DFT results

The etch step ClF3(g) → ClF2 (near the surface, with no covalent bond to it) + F (on 1 S), where the ClF2 is held as an anion (ClF3 breaking its Cl-F bond) on monolayer WS2 (computational cell spanning 1.39 nm² in the surface plane) was studied in rev-vdW-DF2//r2SCAN+rVV10 (remark: not checked against measurements), where its initial-state adsorption energy Ead (negative for binding) equals -0.40 eV and its E_rxn (product minus isolated reactants) equals -0.33 eV. The reaction O-H* + SiH2I2 → O-SiHI2* + H2 (first ligand exchange) on α-cristobalite SiO2(101) with 4.9 single silanols per nm² (1.63 nm² cell) was studied in RPBE//r2SCAN+rVV10 (remark: not checked against measurements), where its reactant Ead (negative for exothermic adsorption) equals 0.27 eV, its reaction energy with reactants and products at infinite separation equals -0.65 eV, its reaction energy ΔEr before product desorption, referenced to the separated reactants equals -0.64 eV and its E_des of the gas-phase product equals -0.01 eV.